Task: estimate the rev-vdW-DF2 result for the reaction Mo((CH3)3CN)2Cl2* + Si* → Mo((CH3)3CN)2Cl* + SiCl* on Mo(110).
Answer: breaking Mo-Cl bond distance at the TS 5.08 angstrom, forming Cl-Si bond distance at the TS 2.25 angstrom, ν$_{imag}$ of the transition state (magnitude, slab frozen) 68 cm-1, net atomic Bader charges summed over the adsorbate in the transition state -2.27 e and ΔZPE‡ (forward) -0.06 eV

Q: What does rev-vdW-DF2 give for the reaction MoCl* → Mo* + Cl* on Si-terminated tetragonal MoSi2(112) precovered with 7.3 Si per nm² (1.24 nm² cell) (remark: the saddle has no imaginary mode on a rigid slab; the surface itself rearranges; the layer rearranges into a higher form than its reference, and a lower one may exist; the search may have missed a lower arrangement of the layer)?
A: The breaking Mo-Cl bond distance at the TS is 2.56 angstrom, the net atomic Bader charges summed over the adsorbate in the transition state is -0.25 e and the ΔZPE‡ (forward) is -0.01 eV.

Q: What does rev-vdW-DF2 give for MoOCl$_4$* + SiI$_3$* → MoOCl$_3$* + SiClI$_3$* on Mo$_3$Si(110) (Si termination)?
A: The breaking Mo-Cl bond distance at the TS is 2.73 angstrom, the forming Cl-Si bond distance at the TS is 2.71 angstrom, the ν$_{imag}$ of the transition state (magnitude, slab frozen) is 147 cm-1, the net atomic Bader charges summed over the adsorbate in the transition state is -2.80 e and the ΔZPE‡ (forward) is -0.03 eV.